We ran WC on Pd3Ni3GeSi2 [Pm, monoclinic] (remark: doubtful: it includes the strain energy of another functional's geometry) and found that its enthalpy of formation is -0.57 eV/atom.